Computed values

Compound; Case; Functional; Remark; Result
Si dangling bond (backed by one Ge, one O and one Si) with B in place of the Si near the interface of HfO2/SiO2 on Si0.75Ge0.25(001) strained to Si; 0.6 Å into Si0.75Ge0.25 from interface 1 (top (001) face of Si0.75Ge0.25, in contact with SiO2); HISS; "one site in one model; not checked against measurements"; passivation reaction energy (negative if exothermic) exchanging atoms with α-rhombohedral B and Si (Fermi level at mid-gap of Si0.75Ge0.25) -0.33 eV
Si dangling bond (backed by two O and one Si) with B in place of the Si near the interface of SiO2 on Si(110); at a depth of 1.4 Å in amorphous SiO2 from interface 1; r2SCAN; "one site in one model; not checked against measurements"; passivation reaction energy (negative if exothermic) exchanging atoms with α-rhombohedral B and Si (Fermi level at mid-gap of Si) -0.93 eV
a Si dangling bond (backed by two N and one O) with B in place of the Si near the interface of SiO2 on Si3N4; 0.7 Å into the amorphous Si3N4 from interface 2; r2SCAN; "one site in one model; not checked against measurements"; passivation reaction energy (negative if exothermic) exchanging atoms with α-rhombohedral B and Si (Fermi level at mid-gap of amorphous Si3N4) -1.60 eV
a Si dangling bond (backed by two N and one O) with B in place of the Si near the interface of Si4O5N2 on Si(001); 1.9 Å into the amorphous Si4O5N2 from interface 1; r2SCAN; "one site in one model; not checked against measurements"; passivation reaction energy (negative if exothermic) exchanging atoms with α-rhombohedral B and Si (Fermi level at mid-gap of Si) -0.28 eV
Si dangling bond (backed by two Si and one O) with B in place of the Si near the interface of La-doped HfO2/SiO2 on Si(001); 0.4 Å inside the Si from interface 4, where its bottom (001) surface meets SiO2; HISS; "one site in one model; not checked against measurements"; passivation reaction energy (negative if exothermic) exchanging atoms with α-rhombohedral B and Si (Fermi level at mid-gap of Si) -0.10 eV